Calculated properties

[r2SCAN meta-GGA] Cr3IrN [Pm-3m], (111) surface: E_vac − EF = 4.88 eV
[r²SCAN+rVV10] hR24-tungsten triboride, (01-12) face: E_vac − EF = 5.46 eV
[r2SCAN meta-GGA] α-pentatantalum trisilicide, (101) face: E_vac − EF = 4.14 eV
[DFT-LDA] Ta2Te [P4/nmm], (001) surface: E_vac − EF = 3.95 eV